Calculated properties

[r²SCAN-L] ZrIrPdAl [#216], neutral point defect Zr_Pd, 32-site supercell, all Δμ = 0 relative to the elemental phases: formation enthalpy = 1.17 eV
[r²SCAN] PdAu3In3Sn3 [#156], neutral point defect Va_Au (next to 1 Au, 1 In and 6 Sn), 30-site supercell, all Δμ = 0 relative to the elemental phases: formation enthalpy = 1.05 eV
[r²SCAN] Ga2AlN3 [#20], neutral point defect H_i, 48-site supercell, all Δμ = 0 relative to the elemental phases: formation enthalpy = 3.43 eV
[r²SCAN] Ta3W2Mo2P7 [#156], neutral point defect Va_P (site 1 of 7), 42-site supercell, all Δμ = 0 relative to the elemental phases: formation enthalpy = 3.44 eV
[optB88-vdW] Ti2Hf2MoC5 [R-3m], neutral B interstitial, 40-atom cell, from the pure elements (remark: doubtful: it includes the strain energy of another functional's geometry): formation enthalpy = 2.54 eV
[r²SCAN+rVV10] Sn3GeS2Se6 [#156], neutral point defect Va_Se (site 6 of 6), 36-site supercell, all Δμ = 0 relative to the elemental phases (remark: doubtful: it includes the strain energy of another functional's geometry): formation enthalpy = 0.48 eV
[PET-OMat-S (machine-learned potential)] CsNa2Bi [P-3m1], neutral Na vacancy (6-fold site), 32-atom cell, from the pure elements: formation enthalpy = 1.02 eV
[BEEF-vdW] ScPt5P [#123], neutral point defect Sc_Pt (11-fold site), 28-site supercell, all Δμ = 0 relative to the elemental phases: formation enthalpy = -0.54 eV